DFT results

Calculations on ordered Ba0.25Sr0.75SiO3 (C2, no. 5) with r2SCAN yield a modulus of rigidity (G) of 41 GPa and a Young's modulus of elasticity of 107 GPa.

Calculations on sigma-Ta2Al with r2SCAN yield a modulus of rigidity (G) of 107 GPa and a Young's modulus of elasticity of 270 GPa.

With r2SCAN, we obtain for Ba3ErMn2O9 (P63/mmc) a modulus of rigidity (G) of 67 GPa and a Young's modulus of elasticity of 173 GPa.

With r2SCAN, we obtain for intermetallic Ni2Rh7 (P-31m, no. 162) a modulus of rigidity (G) of 137 GPa and a Young's modulus of elasticity of 349 GPa.